Simulation summary

bixbyite yttrium oxide, Ge–vacancy complex (Ge_Y–V_O), charge -3, on the Y site with 6 O at 2.25 to 2.33 Å, atom: Y with 5 O at 2.26 to 2.33 Å and 1 Ge at 2.81 Å, 2.4 Å from the defect; PBEsol ΔSCF on r²SCAN geometries (remark: such values missed their lab check, which had only other elements); Y 3d BE shift referenced to the same crystallographic site in the pristine host: -1.41 eV; Y 3d core-level binding energy shift relative to the average over Y sites in the perfect crystal: -1.34 eV
HfZrO4 (space group Pc), Y on Zr's site next to interstitial H, polar orthorhombic phase, Hf and Zr in alternate (001) planes, charge -2, atom: Y with 7 O at 2.22 to 2.44 Å and 1 H at 2.39 Å, part of the defect; r²SCAN ΔSCF (remark: such values missed their lab check, which had only other elements); Y 3d core-level binding energy shift relative to substitutional Y on the Hf site in charge state -1: 0.14 eV; initial-state Y 3d binding-energy shift with respect to the Y_Hf defect with charge -1: 0.22 eV; Y 3d XPS shift due to final-state effects (referenced to yttrium substituting for hafnium in the -1 charge state): -0.08 eV